Simulation summary

AgAu5 (P4/mmm) | DFT-r2SCAN | average Bader volume of Ag 15.7 Å3 | average Bader volume of Au 17.8 Å3